Calculations on Sn$_{2}$SiC (space group P3m1, no. 156) (uniaxial [0001] strain of +2%) with hybrid DFT (HSE06) yield a calculated band gap E$_{g}$ of 0.00 eV.